Calculated properties

We ran WC on ordered Sn₀.₂₅Si₀.₂₅Ge₀.₅ (P4̄m2, tetragonal) (remark: doubtful: it includes the strain energy of another functional's geometry) and found that its enthalpy of mixing ΔH_mix from the F4̄3m end members SiGe and SnGe is 42.65 meV atom⁻¹. When ordered Sn₀.₃₇₅Si₀.₁₂₅Ge₀.₅ (P4̄3m, cubic) is calculated with r2SCAN+SOC (remark: doubtful: it includes the strain energy of another functional's geometry), the enthalpy of mixing ΔH_mix from the F4̄3m end members SiGe and SnGe is 32.88 meV atom⁻¹. When SnSi3Ge4 (P-43m) is calculated with PET-OMat-S (machine-learned potential), the enthalpy of mixing ΔH_mix from the F4̄3m end members SiGe and SnGe is 39.66 meV atom⁻¹.